- amorphous InGaZnO4 with 6.9 OH per nm², O atom (in Cl3HOTa; bonded to H and Ta) of the adsorbed product of the step O-TaCl4* + H2O → O-TaCl3(OH)* + HCl (earlier: TaCl5 binds at O-H and loses Cl as HCl), coverage 0.86 per nm²: HSE06 ΔSCF on r2SCAN+rVV10 geometries (remark: not checked against measurements; one small patch, and a learned potential made the glass; the surface is metastable, as it has a lower form; the product may have lower forms) core-level O 1s binding-energy shift (relative to O bonded to 2 H in gaseous H2O) -2.87 eV